{"compound": "trigonal Ag₂SrSe₂", "space_group": "P3̄m1", "method": "GGA-PBEsol", "hole mass (harmonic mean over directions) [m_e]": 0.166, "shear modulus (Hill average) [GPa]": 17.38, "Young's modulus (Hill average) [GPa]": 47.34, "elastic constant C11 [GPa]": 92.16, "elastic constant C12 [GPa]": 43.02}
{"compound": "MnIrPtAu", "space_group": "Pmmm", "method": "r²SCAN", "remark": "not the ground state", "energy of formation [eV per atom]": -0.16}
{"compound": "rhombohedral LaNaTe₂", "space_group": "R3̄m", "method": "HSE", "remark": "doubtful: it includes the strain energy of another functional's geometry", "energy of formation [eV per atom]": -1.62}
{"compound": "tetragonal HgBeMg₂Te₄", "space_group": "P4̄2m", "method": "r2SCAN+D3(BJ)", "volume [Å³ per atom]": 30.5}
{"compound": "rhombohedral Si₃Ge₇", "space_group": "R3m", "system": "biaxial ε∥ = +1%, (0001) plane", "method": "HSE", "theoretical band gap [eV]": 0.93}
{"compound": "orthorhombic Zn₂Li₂RbCsO₄", "space_group": "C222", "system": "[001] axis strained uniaxially by +2%", "method": "r²SCAN", "lattice constant a [Å]": 4.971, "lattice constant b [Å]": 11.69, "lattice constant c [Å]": 5.089, "density [g/cm³]": 4.794, "mean distance to the nearest neighbour [Å]": 2.236, "shortest distance from Cs to its first shell of neighbours [Å]": 3.202}
{"compound": "rhombohedral V₂SrBa₂O₈", "space_group": "R3̄m", "method": "r2SCAN+D3(BJ)", "energy of formation [eV per atom]": -3.15}
{"compound": "rhombohedral CuIr₂Ba", "space_group": "R3m", "system": "biaxial ε∥ = -1.2%, (0001) plane", "method": "r²SCAN", "remark": "without LO-TO splitting", "top optical phonon [cm⁻¹]": 232}